compound & case & method & remark & lowest eigenvalue of ε(0) & middle eigenvalue of ε$_{static}$ & static relative permittivity ε$_r$ (maximum principal value) \\
\hline
(Sr, Hf) co-substituted perovskite CaTiO$_3$ (1 Sr on Ca sites and 1 Hf on Ti sites per 8 formula units) & single SQS realization, relaxed to zero stress then held at constant strain, P1 symmetry, a ≤ b ≤ c in the pseudocubic frame, monodomain state at 0 K & r2SCAN+rVV10 with PBEsol's Born charges and ε∞ & this method missed its lab check; the perovskite cell's tilts and polarity may come from its cation order; a very soft mode makes the permittivity uncertain along one axis; the cell is polar, so this may be a frozen ferroelectric's response; r2SCAN+rVV10 overestimates undoped CaTiO3's permittivity & 95.2 & 138 & 378 \\